{"formula": "diamond-cubic germanium", "case": "Os_Ge, total magnetization (μB): 0 for q = 0, 1 for q = -1", "xc": "DD-r2SCAN", "remark": "one charge would lose its carrier to a band", "(0/-1) thermodynamic transition level above the valence band edge [eV]": 0.74, "(0/-1) thermodynamic transition level below the conduction band edge [eV]": -0.03}
{"formula": "wurtzite beryllium oxide", "case": "Ni_Be", "xc": "HSE06", "remark": "less sure for a partly filled d or f shell; the host's gap may be too narrow; this method missed its lab check", "(+1/0) thermodynamic transition level above the valence band edge [eV]": 1.99, "(+1/0) thermodynamic transition level below the conduction band edge [eV]": 7.57, "(0/-1) thermodynamic transition level above the valence band edge [eV]": 5.63, "(0/-1) thermodynamic transition level below the conduction band edge [eV]": 3.93, "(-1/-2) thermodynamic transition level above the valence band edge [eV]": 8.23, "(-1/-2) thermodynamic transition level below the conduction band edge [eV]": 1.34}